DFT results

With revTPSS, we obtain for In₃GaAs₂Sb₂ [Amm2] (-2% biaxial strain in the (010) plane) a theoretical bandgap energy of 0.0 eV.
With rSCAN, we obtain for IrRhNi₂Al₄ [R-3m] a theoretical bandgap energy of 0.0 eV.
Calculations on Pb₃SeTe₂ [Cmmm] with HSE06 yield a theoretical bandgap energy of 0.0 eV.
Calculations on CaZn₂O₃ [P3m1] (at 3 GPa) with GW (G0W0@PBE) yield a theoretical bandgap energy of 2.4 eV.